{"formula": "Ca2AlTiO6", "sg": "P21/c", "xc": "DFT-r2SCAN", "bulk resistivity times mean free path along the axis where the product is largest [×10⁻¹⁶ Ω m²]": 33.3, "spin polarization of the current [%]": -100}
{"formula": "LaPdAlGe₂", "sg": "I-4m2", "xc": "DFT-r2SCAN", "bulk resistivity times mean free path along the axis where the product is largest [×10⁻¹⁶ Ω m²]": 26.1}
{"formula": "La₃Ni₂B₂N₃", "sg": "I4/mmm", "xc": "DFT-r2SCAN", "bulk resistivity times mean free path along the axis where the product is largest [×10⁻¹⁶ Ω m²]": 39.1}
{"formula": "Ti₅VMn₆", "sg": "Immm", "xc": "DFT-r2SCAN", "bulk resistivity times mean free path along the axis where the product is largest [×10⁻¹⁶ Ω m²]": 12.3, "spin polarization of the current [%]": -22}
{"formula": "FePdPt2", "sg": "R3m", "xc": "DFT-r2SCAN", "bulk resistivity times mean free path along the axis where the product is largest [×10⁻¹⁶ Ω m²]": 17.7, "spin polarization of the current [%]": 6}
{"formula": "SrNi₂Cu", "sg": "R3m", "xc": "DFT-r2SCAN", "bulk resistivity times mean free path along the axis where the product is largest [×10⁻¹⁶ Ω m²]": 33.5, "spin polarization of the current [%]": 42}
{"formula": "tricobalt tetrasulfide", "sg": "C2/m", "xc": "DFT-r2SCAN", "bulk resistivity times mean free path along the axis where the product is largest [×10⁻¹⁶ Ω m²]": 100}
{"formula": "Ti₅Al₂Sn", "sg": "I4/mcm", "xc": "DFT-r2SCAN", "bulk resistivity times mean free path along the axis where the product is largest [×10⁻¹⁶ Ω m²]": 28.9, "spin polarization of the current [%]": 23}
{"formula": "HfNb₂C₃", "sg": "P-3m1", "xc": "DFT-r2SCAN", "bulk resistivity times mean free path along the axis where the product is largest [×10⁻¹⁶ Ω m²]": 14.6}
{"formula": "ScMoSi", "sg": "Pnma", "xc": "DFT-r2SCAN", "bulk resistivity times mean free path along the axis where the product is largest [×10⁻¹⁶ Ω m²]": 33.2}
{"formula": "Sc3Ge2", "sg": "P4/mbm", "xc": "DFT-r2SCAN", "bulk resistivity times mean free path along the axis where the product is largest [×10⁻¹⁶ Ω m²]": 40.7}
{"formula": "CaNi", "sg": "P6₃/mmc", "xc": "r2SCAN+rVV10", "bulk resistivity times mean free path along the axis where the product is largest [×10⁻¹⁶ Ω m²]": 27.7, "spin polarization of the current [%]": -15}
{"formula": "Pd₄Pt₂Ag", "sg": "R-3m", "xc": "DFT-r2SCAN", "bulk resistivity times mean free path along the axis where the product is largest [×10⁻¹⁶ Ω m²]": 13.9, "spin polarization of the current [%]": 6}
{"formula": "Zr3Rh2PtZn3", "sg": "P-62m", "xc": "DFT-r2SCAN", "bulk resistivity times mean free path along the axis where the product is largest [×10⁻¹⁶ Ω m²]": 21.2}
{"formula": "Ca₂PtZn", "sg": "P4/mmm", "xc": "DFT-r2SCAN", "bulk resistivity times mean free path along the axis where the product is largest [×10⁻¹⁶ Ω m²]": 13.9}
{"formula": "PtAg₁₅", "sg": "P-6m2", "xc": "DFT-r2SCAN", "bulk resistivity times mean free path along the axis where the product is largest [×10⁻¹⁶ Ω m²]": 13.1}